Relaxed structures from a DFT study of the reaction Mo((CH3)3CN)2(N(CH3)2)2* → Mo((CH3)3CN)2(CH3NCH2)(N(CH3)2)* + H* on Mo(321) precovered with 5.4 CH3 per nm²

They can include metastable forms and reference structures, such as a clean host or a free molecule. Learned potentials proposed many of the starting structures, and made any amorphous part.

A slab (C9H27Mo99), relaxed in rev-vdW-DF2 with the first 45 atoms held:
135
Lattice="13.6343 0 0 -5.9991 12.2436 0 0 0 27.5" pbc="T T F"
Mo 0 0 6
Mo 2.363 1.36 6
Mo 4.727 2.721 6
Mo 7.09 4.081 6
Mo 9.453 5.442 6
Mo -1.818 6.802 6
Mo 0.545 8.162 6
Mo 2.909 9.523 6
Mo 5.272 10.883 6
Mo 9.271 0.291 6.841
Mo 11.635 1.652 6.841
Mo 0.364 3.012 6.841
Mo 2.727 4.373 6.841
Mo 5.09 5.733 6.841
Mo 7.453 7.093 6.841
Mo -3.818 8.454 6.841
Mo -1.454 9.814 6.841
Mo 0.909 11.175 6.841
Mo 4.908 0.583 7.683
Mo 7.272 1.943 7.683
Mo 9.635 3.304 7.683
Mo -1.636 4.664 7.683
Mo 0.727 6.025 7.683
Mo 3.09 7.385 7.683
Mo 5.454 8.745 7.683
Mo 7.817 10.106 7.683
Mo -3.454 11.466 7.683
Mo 0.545 0.875 8.525
Mo 2.909 2.235 8.525
Mo 5.272 3.595 8.525
Mo 7.635 4.956 8.525
Mo 9.998 6.316 8.525
Mo -1.272 7.677 8.525
Mo 1.091 9.037 8.525
Mo 3.454 10.397 8.525
Mo 5.817 11.758 8.525
Mo 9.817 1.166 9.366
Mo 12.18 2.526 9.366
Mo 0.909 3.887 9.366
Mo 3.272 5.247 9.366
Mo 5.636 6.608 9.366
Mo 7.999 7.968 9.366
Mo -3.272 9.328 9.366
Mo -0.909 10.689 9.366
Mo 1.454 12.049 9.366
Mo 3.089 0.119 10.204
Mo 5.453 1.475 10.207
Mo 7.822 2.841 10.21
Mo 10.195 4.195 10.215
Mo -1.092 5.552 10.228
Mo 1.268 6.92 10.226
Mo 3.65 8.273 10.229
Mo 6.002 9.638 10.228
Mo -5.28 10.992 10.222
Mo 12.372 0.42 11.083
Mo 1.109 1.778 11.056
Mo 3.475 3.14 11.051
Mo 5.839 4.502 11.059
Mo 8.216 5.868 11.062
Mo -3.054 7.222 11.073
Mo -0.697 8.584 11.066
Mo 1.672 9.938 11.085
Mo 4.031 11.285 11.054
Mo 1.461 4.774 11.845
Mo 7.996 0.694 11.902
Mo 10.357 2.07 11.886
Mo -0.918 3.417 11.945
Mo 3.821 6.133 11.895
Mo 6.198 7.504 11.925
Mo 8.542 8.878 11.898
Mo -2.705 10.232 11.915
Mo -0.346 11.586 11.9
Mo 5.978 2.346 12.749
Mo 8.357 3.658 12.709
Mo 1.875 7.759 12.746
Mo -4.697 11.934 12.73
Mo 3.663 0.994 12.758
Mo 10.727 5.079 12.81
Mo -0.498 6.41 12.832
Mo 4.233 9.116 12.806
Mo 6.598 10.494 12.833
Mo 6.305 5.293 13.431
Mo -2.535 8.134 13.448
Mo 12.901 1.276 13.486
Mo 1.615 2.642 13.465
Mo 3.938 3.988 13.477
Mo 8.706 6.647 13.505
Mo 2.19 10.775 13.512
Mo 4.46 12.232 13.481
Mo -0.151 9.389 13.557
Mo 6.164 0.129 14.235
Mo 8.442 1.609 14.234
Mo -2.283 11.07 14.231
Mo -0.271 4.179 14.288
Mo 2.077 5.596 14.306
Mo -4.545 9.677 14.277
Mo 10.832 2.941 14.378
Mo 4.357 6.982 14.355
Mo 6.772 8.132 14.407
H 6.402 11.113 14.806
C 9.954 5.119 14.971
H -0.533 6.567 15.029
C -1.007 7.601 14.994
H 8.89 5.487 15.178
C 7.02 10.259 15.197
C 11.553 0.874 15.391
H 9.655 4.115 15.482
C 1.138 10.554 15.542
H -1.92 7.537 15.632
H -0.285 8.22 15.565
H 5.032 12.154 15.644
H 12.619 0.745 15.719
H 10.627 5.632 15.674
H 2.215 10.446 15.823
H 7.854 10.768 15.755
C 8.636 8.135 16.014
H 0.624 9.71 16.028
H 6.372 9.78 15.966
H 11.099 1.574 16.134
C 2.715 6.827 16.096
H 1.618 7.022 16.128
H 0.792 11.46 16.127
C -1.276 3.77 16.229
C 5.806 7.007 16.211
H 9.115 7.177 16.249
H 3.152 7.84 16.237
H -4.146 8.881 16.163
H 5.09 6.149 16.263
H -1.137 4.825 16.55
H 6.753 6.514 16.474
H -0.486 3.147 16.69
H 11.407 3.471 16.712
H 7.949 8.373 16.842
H 2.981 6.21 16.97
H 5.52 7.694 17.026
